Computed values

1. Mg-for-Al substitution at the (21-30) 180° domain wall of wurtzite-structure AlN, an IDB* with a kink every 2½ cells, whose step moves those kinks, at +4% biaxial strain across the polar axis, charge -1, one defect per 83 Å² of wall: PBEsol on r2SCAN+rVV10 geometries (remark: not checked against measurements; uncorrected for its images' field, which can attract the wall) defect–domain-wall binding energy (positive = attractive) 0.125 eV, absolute difference in defect energy between the two domains 0.000 eV
2. Ti in place of one Si atom 1.9 Å below the Si-terminated TaSi2(10-12) surface: BEEF-vdW on rescaled rev-vdW-DF2 geometries (remark: the same calculation in rev-vdW-DF2 missed its lab check on pure metals) formation energy of substitutional Ti on the Si site (referenced to the elemental solids) 1.03 eV, solute segregation energy (zero at the corresponding site 4.2 Å deep, negative where this site is more stable) 0.05 eV
3. a-Ta2O5 (4.7 OH/nm²), reaction O-H* + HfCpCl3 → O-HfCl3* + CpH (HfCpCl3 = trichloro(cyclopentadienyl)hafnium), 1.27 nm² cell: rev-vdW-DF2//r2SCAN+rVV10 (remark: not checked against measurements; one patch of a glass that a learned potential made; other bonds change too; the slab has a lower form) E(adsorbed products) − E(separated reactants) -0.97 eV, E(separated products) − E(separated reactants) -0.55 eV, product desorption energy 0.42 eV
4. Pt (Fm-3m), Mn_Pt at the (111) intrinsic stacking fault: r2SCAN meta-GGA magnetic moment of the manganese atom on the lattice site closest to the fault 4.05 Bohr magnetons, magnetic moment of Mn far from the fault 4.01 Bohr magnetons
5. InGaZnO4 (P2/m), zinc on the gallium site, Ga and Zn ordered in rows, charge +1, spin 1, about Cs symmetry, nucleus: Zn with 5 O at 1.93 to 2.18 Å, part of the defect, 2.07 Å from the atom with the most spin: r2SCAN on HSE06 geometries (remark: a mean over unlike nuclei or directions; the sign means little, as η is near 1) quadrupole coupling constant of ⁶⁷Zn -10.8 MHz
6. reaction Si3H8* + I* → SiH3SiH2SiH2* + HI* on Si-terminated ZrSi2(021) (axes c < a < b): rev-vdW-DF2 (remark: not checked against measurements; a pose with a barely broken bond is lower) reaction energy with each species adsorbed separately 0.55 eV
7. non-crystalline In-Zn oxide of metal composition In:Zn = 2:1, O atom (bonded to 2 In and 1 Zn; 3.02 Å from the defect) at an O vacancy holding two H (charge 0; as two H on metals; the missing O was bonded to 4 In; nearest metals In at 2.1 Å, In at 2.2 Å, In at 2.7 Å, In at 3.0 Å and In at 3.5 Å): r2SCAN meta-GGA (remark: such values missed their lab check; a learned potential made the glass; the structure isn't a minimum in HSE06) C_Q(¹⁷O) 5.01 MHz, quadrupolar asymmetry parameter ηQ 0.78
8. monoclinic HfO2 (P2_1/c), nitrogen interstitial next to the nitrogen interstitial, charge +1, spin 1/2, about C1 symmetry: PBEsol on HSE06 geometries (remark: this charge is never the stable one) total net spin on hafnium atoms 0.07 electrons, total net spin on nitrogen atoms 0.59 electrons, total net spin on oxygen atoms 0.34 electrons
9. InP(100)-(2×2), ending in P dimers with one H each, etch step *In + *PH + HCl(g) + H2O(g) → *In-Cl + *PH-H + H2O(g) (HCl splitting its H-Cl bond over In and PH, with H2O as the proton's relay), 1.39 nm² cell: transition-state theory on ωB97M-V//r2SCAN+rVV10 (remark: not checked against measurements; a lower path may exist) log10(k/s⁻¹) from the adsorbed state at 25 °C -1.9, log10(k/s⁻¹) from the adsorbed state at 250 °C 4.1, log10(k/s⁻¹) from the adsorbed state at 600 °C 7.3
10. non-crystalline In–Ga–Zn oxide with [In]:[Ga]:[Zn] = 3:1:2, In atom (bonded to 5 O; 3.30 Å from the defect) at an O vacancy holding two H (charge 0; as two H on metals; the missing O was bonded to 4 In; nearest metals In at 1.9 Å, In at 2.2 Å, In at 2.4 Å, In at 2.4 Å and Ga at 3.4 Å): r2SCAN meta-GGA (remark: not checked against measurements; a learned potential made the glass; with the core hole its sign may differ) initial-state In 1s core-level shift (CLS) from the mean In binding energy in the defect-free film 0.01 eV, initial-state In 1s core-level shift (CLS) from the same atom's binding energy in the pristine structure -0.19 eV
11. gaseous CuH(acac), acac: acetylacetonate: ωB97X-D3(BJ) electric dipole moment 3.43 D
12. transition state of the gas-phase reaction MoOF4 + B(OH)(OSiH3)2 → MoO(OB(OSiH3)2)F3 + HF, singlet path; second reactant: a molecular model of boron's hydroxyl; surface modeled: silica: ωB97X-D3(BJ) incipient H–F bond distance 1.21 angstrom, Mayer's bond order for the nascent hydrogen-fluorine bond 0.42
13. SiO2 on Si(001) under 1.5% biaxial tension, O atom (bonded to 2 Si at 1.61 to 1.62 Å with an angle of 156°; 3.7 Å from the defect's centre; 2.1 Å into the amorphous SiO2 from the interface) at a Si dangling bond (backed by three Si) (charge 0; spin moment 1 μB; 0.9 Å into the Si from the interface) in a stack: PBEsol ΔSCF on HSE06 geometries (remark: atoms' shifts narrowly missed their lab check; one small model of the interface; the mean of any spin-split line) O 1s core-level shift relative to the same atom in the defect-free structure 0.00 eV
14. perovskite-phase PbTiO3, stress-free, space group P4mm, pseudocubic axes a ≤ b ≤ c: DFT (PBEsol) (remark: functionals give different forms of the perovskite cell) a-axis lattice constant 3.861 angstrom, b-axis length 3.861 angstrom, cell length c 4.264 angstrom, cell volume per formula unit 63.56 Å³
15. F in place of O at the 180° domain wall on (010) in polar orthorhombic (Pca21) Hf0.5Zr0.5O2, with the tetragonal pattern kept and the polar layers in register, cations ordered in planes that alternate along c, charge +1, defect at (0.25, 0.75, 0.25) of the non-polar parent's cell, 3-fold O site, one defect per 53 Å² of wall, wall moving with oxygen staying in its cation tetrahedron: r2SCAN+rVV10 (remark: not checked against measurements; uncorrected for its images' field, which can attract the wall) migration barrier for the domain-wall step through the defect, easier direction 0.180 eV, energy barrier for the domain wall to step through the defect in the harder direction 0.204 eV, overall activation energy for the domain wall to cross the defect, easier direction 0.198 eV, largest overall uphill energy for the domain wall to get past the defect, harder of the two directions 0.204 eV
16. tetragonal ZrO2, nickel interstitial, in the growth that favours it most, with chemical potentials relative to the elements of 0 eV for Ni: r2SCAN with HSE06 band edges (remark: a lower state may be missing; an unsure finite-size correction; not checked against measurements) defect formation energy at the valence band maximum (q = +4) -7.00 eV
17. NiAl (Pm-3m), in uniaxial strain normal to (100), lateral lattice held: RPBE (remark: past the first instability in r2SCAN) true stress σ at a tensile strain of 39% 27.0 GPa, true stress σ at a tensile strain of 42% 27.6 GPa, true stress σ at a tensile strain of 45% 28.1 GPa, true stress σ at a tensile strain of 48% 28.5 GPa, true stress σ at a tensile strain of 51% 28.8 GPa, true stress σ at a tensile strain of 54% 28.9 GPa
18. rutile-type TiO2 with 1 Y and 1 Ta substituted on the Ti sublattice per 8-formula-unit cell, lowest arrangement found, stress-free, space group Cm, the ideal rutile cell's axes a ≤ b: DFT (PBEsol) (remark: the same calculation in r2SCAN+rVV10 missed its lab check; the cell is polar, so this may be a frozen ferroelectric's response; undoped rutile TiO2 comes out much too soft) wavenumber of the soft transverse optical phonon polarised along a 24 cm⁻¹, ω_soft (E ∥ b) 24 cm⁻¹, frequency of the soft mode polarized along c 86 cm⁻¹, relative weight of the soft mode in the phonon part of the permittivity (E ∥ a) 0.53, soft-mode fraction of the ionic dielectric tensor component ε_ion,bb 0.53, fractional soft-mode contribution to ε_ion along c 0.47
19. the gas-phase dissociative ionization e⁻ + PdO → Pd⁺ + O + 2 e⁻: PBE0-D3(BJ)//ωB97X-D3(BJ) (remark: not checked against measurements; includes a large, rough spin-orbit shift) 0 K thermochemical limit for the reaction 10.68 eV
20. unimolecular decomposition of GaClBr2(g) to GaClBr(g) and Br(g): r2SCAN-D4//ωB97X-D3(BJ) (remark: not checked against measurements) bond dissociation energy D_0 3.50 eV
21. amorphous HfO2 film with TiN(001) top and bottom electrodes, Ti atom (bonded to 6 N at 2.09 to 2.13 Å; 4.2 Å into the electrode from the electrode's outer plane) in a stack: LAK ΔSCF on r2SCAN geometries (remark: atoms' shifts narrowly missed their lab check; one small model of the interface; the stack has a lower, rebuilt form) Ti 2p3/2 binding energy relative to the Fermi level, calibrated to one measured line 455.04 eV, EB(Ti 2p) − mean EB(Ti 2p, electrode interior) -0.01 eV
22. OH-terminated a-Al2O3 with 1.8 HCl/nm² adsorbed (rearranged structure), 1.11 nm² cell: rev-vdW-DF2//r2SCAN+rVV10 (remark: a rebuilt layer, which a real surface needn't reach; one patch of a glass that a learned potential made) vacuum-level shift ΔE_vac from the unmodified surface, with the slab-interior potential as reference 0.68 eV
23. Mo (Im-3m), step kink (step edge ∥ [001]) on the (110) surface, unreconstructed, from the vicinal (14 7 -1) surface with kinks 10.9 Å apart and terraces 6.6 Å wide, mean over the Mo atoms with 10 neighbours within 3.25 Å: DFT (PBEsol) displacement u⊥ from the bulk lattice site (normal to the vicinal plane, positive outwards) -0.05 angstrom, average relative bond-length change Δd/d_bulk -1.8 %, centre of gravity of the occupied d states referenced to the Fermi energy -2.49 eV
24. AlN (P6_3mc), ordered alloy formed by replacing 1 out of every 8 Al atoms with Fe, wurtzite structure, neutral Al7FeN8 cell of symmetry P3m1, in tension along [0001], other stresses relaxed: r2SCAN meta-GGA true stress σ at a tensile strain of 15% 40.9 GPa, true stress σ at a tensile strain of 17.5% 40.0 GPa